compound & symmetry & system & functional & remark & result \\
\hline
K2AuBr5 & C2/m & - & HSE06 hybrid DFT & - & mean atomic volume 36 Å³/atom \\
PdTe$_4$ & No. 2 & neutral Va$_{\mathrm{Pd}}$, 30-atom cell, Pd-rich & HSE06+D3(BJ) & doubtful: it includes the strain energy of another functional's geometry & E$_{form}$ 1.8 eV \\
Mg$_8$In & No. 139 & neutral Va$_{\mathrm{Mg}}$ (next to 1 In and 11 Mg), 27-atom cell, Mg-rich & GGA-PBEsol & - & E$_{form}$ 0.9 eV \\
Zr$_4$C$_2$SbS & No. 187 & - & DFT-LDA & - & density of states N(E) averaged over approximately E$_F$ ± 0.4 eV 0.393 states/eV per atom \\